PET-MAD-S 1.6 (machine-learned potential) gives ordered ZnIn₁.₅Ga₀.₅Te₄ (No. 5) a formation enthalpy of -0.5 eV atom⁻¹.
PBE+D3 gives ordered Al₀.₂₅In₀.₇₅P₀.₇₅As₀.₂₅ (No. 38) (remark: doubtful: it includes the strain energy of another functional's geometry) a formation enthalpy of -0.3 eV atom⁻¹.
PET-MAD-S 1.6 (machine-learned potential) predicts that Ge2Sb4SeTe7 (Cm) (remark: doubtful: it includes the strain energy of another functional's geometry) has a formation enthalpy of -0.1 eV atom⁻¹.
DFT-LDA predicts that MoSeTe (C2/m) has a formation enthalpy of -0.4 eV atom⁻¹.
r2SCAN meta-GGA gives HfTa₃Se₅O₃ (No. 25) (remark: doubtful: it includes the strain energy of another functional's geometry) a formation enthalpy of -1.6 eV atom⁻¹.
DFT (PBEsol) gives ordered ZnS₀.₂₅Se₀.₂₅Te₀.₅ (No. 156) a formation enthalpy of -0.5 eV atom⁻¹.
SevenNet-0+D3(BJ) (machine-learned potential) gives Cs2InAlBr2Cl4 (I4/mmm) a formation enthalpy of -1.7 eV atom⁻¹.
rev-vdW-DF2 gives a two-dimensional crystal of GeBi₂SeTe₃ (No. 160) (layer count 1) a formation enthalpy of -0.2 eV atom⁻¹.